DFT results

crystal & system & theory & remark & result \\
\hline
second intermediate in the aqueous cleavage of the Si-Si bond of Si(OH)3-Si(GeH3)3 (a cluster model of SiGe) by HF2⁻ & 3 further explicit waters, etchant at 1 mol/L, associative path; at this point: with the bond broken and a new group on the center & ωB97M-V/SMD//B3LYP-D4 & - & intrinsic atomic orbital charge on the central Si 1.99 e; intrinsic atomic orbital charge on the leaving Si -0.40 e; Si-F Wiberg bond order (new bond) 0.61 \\
bare Ge(001)-2×1 surface & reaction AsH3(g) → AsH2* + H* (dissociative adsorption; AsH2 goes to the B atom and H to the Ge atom) at the two atoms of one dimer (bare Ge and bare B), 2.56 nm² cell & RPBE//r²SCAN+rVV10 & r2SCAN+rVV10 missed its lab check on barriers & activation barrier (from the adsorbed state) 0.60 eV; transition-state energy (relative to the separated reactants) 0.31 eV; reverse barrier 1.21 eV \\